Computed values

When Ga substituting for Si in B20 RhSi (space group P213) (1 in 16) is calculated with DFT-PBEsol (remark: doubtful: it includes the strain energy of another functional's geometry), the substitution energy E$_{sub}$ is 0.4 eV. When C substituting for N (site 1 of 3) in BaSi6N8 (space group Imm2) (6.25% C) is calculated with DFT-PBE, the net spin magnetization integrated over the cell is 0.999 μB and the largest atomic spin magnetic moment is 0.279 μB. When the neutral point defect Sb$_{Se}$ (next to 3 Sb) in a sheet of BiSbSe$_{3}$ (under +1.5% of biaxial strain in its plane, 35-atom cell) is calculated with RPBE (remark: doubtful), the net spin magnetization integrated over the cell is 0.426 μB and the largest atomic spin magnetic moment is 0.078 μB. We ran PET-OMat-S+D3(BJ) (machine-learned potential) on the point defect Ta$_{W}$ (next to 3 S and 3 Se) in WMoSSe$_{3}$ (space group P3m1) (1 in 6) and found that its substitution energy E$_{sub}$ is -0.8 eV. When the (010) facet of Sc$_{3}$Al$_{2}$N$_{5}$ (space group Immm) (8.9 Å film) is calculated with MACE-MPA-0 (machine-learned potential), the surface energy per unit area is 1.1 J m-2. When the (001) surface of Mg2Zn (space group C2/c) (7.5 Å film) is calculated with DFT-PBE, the surface energy per unit area is 0.6 J m-2. When Ga$_{2}$AlN$_{3}$ (space group Cm) is calculated with DFT-PBE, the static dielectric constant is 10. When the point defect Hg$_{Na}$ in Na$_{2}$Be$_{2}$O$_{3}$ (space group P2$_{1}$/c) (1 in 8) is calculated with DFT-r2SCAN, the substitution energy E$_{sub}$ is 4.7 eV. We ran DFT-r2SCAN on Mn substituting for Co in KCoO2 (space group Cmme) (1 in 8) (remark: doubtful) and found that its net spin magnetization integrated over the cell is 0.158 μB and its largest atomic spin magnetic moment is 2.563 μB. We ran DFT-PBEsol on the point defect Ag$_{Cd}$ in CdMgS$_{2}$ (space group P3m1) (1 in 9) and found that its substitution energy E$_{sub}$ is 2.1 eV. We ran DFT (LDA) on the neutral point defect v$_{Ga}$ in In$_{2}$GaAs$_{2}$Sb (space group Cm) (30-atom cell) (remark: doubtful) and found that its net spin magnetization integrated over the cell is 0.217 μB and its largest atomic spin magnetic moment is 0.069 μB. When S1 Se1 Te2 Zn4 (space group Amm2, no. 38) is calculated with DFT-PBE, the formation energy is -0.6 eV/atom. When the (11$\bar{2}$0) facet of AuCuSnBi (space group P3m1) (8.9 Å film) is calculated with PET-OMat-S (machine-learned potential), the surface energy per unit area is 0.5 J m-2. When a free-standing 2D crystal of WSSe (space group R3m) (1 layer) is calculated with DFT (LDA) (remark: doubtful), the CBM depth below vacuum is 4.2 eV. When Al$_{4}$PAs$_{3}$ (space group I$\bar{4}$2m) is calculated with GFN1-xTB (tight binding), the C$_{44}$ is 41.80 GPa, the Poisson's ratio (Hill) is 0.305, the H$_{V}$ (empirical estimate) is 4.637 GPa, the speed of sound (longitudinal, polycrystalline) is 5.587 km s⁻¹, the isotropic aggregate V$_{S}$ is 2.961 km s⁻¹ and the Debye temperature Θ$_{D}$ from the average sound velocity is 354.0 K. When the point defect Li$_{Hg}$ in HgZnC$_{2}$O$_{6}$ (space group R$\bar{3}$) (1 in 4) is calculated with SevenNet-0 (machine-learned potential), the substitution energy E$_{sub}$ is -2.7 eV. When Te$_{5}$Se$_{3}$ (space group Pm$\bar{3}$m) is calculated with DFT-PBE (remark: doubtful: it includes the strain energy of another functional's geometry), the mixing energy relative to Te and Se in the Pm$\bar{3}$m structure is -3.336 meV per atom. We ran r²SCAN+D3(BJ) on the (100) facet of In$_{2}$AlSb$_{2}$As (space group Imm2) (6.6 Å film) (remark: doubtful: it includes the strain energy of another functional's geometry) and found that its surface energy per unit area is 0.7 J m-2. When a free-standing 2D crystal of W$_{2}$S$_{3}$Se (space group P2/m) (1 layer) is calculated with PBE+D3(BJ), the hole conductivity effective mass (directional harmonic mean) is 0.438 m_e. We ran DFT-PBE on Mg2Cd (space group Cmcm) and found that its a is 3.256 Å, its length of lattice vector b is 15.98 Å, its c-axis lattice parameter is 5.036 Å, its D$_{calc}$ is 4.082 g cm⁻³, its average nearest-neighbor distance is 3.083 Å and its shortest interatomic contact is 3.068 Å. We ran DFT-PBE on the (100) surface of Co2NiSi6 (space group Immm) (7.6 Å film) and found that its surface energy per unit area is 1.6 J m-2. When the (110) facet of ZrTi$_{3}$VN$_{5}$ (space group I4mm) (4.3 Å film) is calculated with MACE-MPA-0 (machine-learned potential), the surface energy per unit area is 1.3 J m-2. When the (100) facet of Ag$_{2}$AlGaAs$_{2}$I$_{2}$ (space group C2) (15.3 Å film) is calculated with SevenNet-l3i5 (machine-learned potential), the surface energy per unit area is 0.3 J m-2. When the (0001) facet of quartz-type GeO$_{2}$ (11.5 Å film) is calculated with PBE+D3(BJ) (remark: doubtful: it includes the strain energy of another functional's geometry), the surface energy per unit area is 0.6 J m-2.